Calculated properties

According to r2SCAN+rVV10, SnP₂H₈Br₆ (Fm3̄m) has a calculated band-gap energy of 1.67 eV.

According to HSE06, LiTl4AcO8 (R3m) has a calculated band-gap energy of 0.38 eV.